Calculated properties

When CH3CCHC(CH3)O adsorbed on the Al/Ru termination of RuAl(110) is calculated with rev-vdW-DF2, the nearest-neighbour C_ads–Ru_surf distance is 2.06 Å, the nearest-neighbour O_ads–Al_surf distance is 1.85 Å, the nearest-neighbour O_ads–Ru_surf distance is 2.33 Å, the maximum C–C bond distance in the adsorbate is 1.54 Å and the carbon–oxygen bond length in the adsorbate is 1.37 Å.
When CH2CH2I(ads) on CO-precovered Ru(0001) with a CO areal density of 9.8 × 10^14 cm⁻² (periodic surface cell of 1.02 square nanometres) is calculated with rev-vdW-DF2 (remark: an adsorbed state may be short-lived), the nearest-neighbour C_ads–Ru_surf distance is 2.18 Å, the nearest-neighbour H_ads–Ru_surf distance is 1.85 Å, the nearest-neighbour I_ads–Ru_surf distance is 2.78 Å, the longest carbon-hydrogen bond length in the adsorbate is 1.16 Å, the adsorbate C–C bond length is 1.51 Å and the carbon–iodine bond length in the adsorbate is 2.16 Å.